Calculations on Zr2MgS4 (space group P2/m) (wavelength: 633, thickness: 10) with PBEsol yield an average 400–700 nm optical absorption per particle volume for a small spherical nanoparticle in water of 14.4 μm² per μm³, an average 700–1350 nm optical absorption per particle volume for a small spherical nanoparticle in water of 16.0 μm² per μm³ and an imaginary part of the interband dielectric function averaged over 800–2500 nm of 4.5.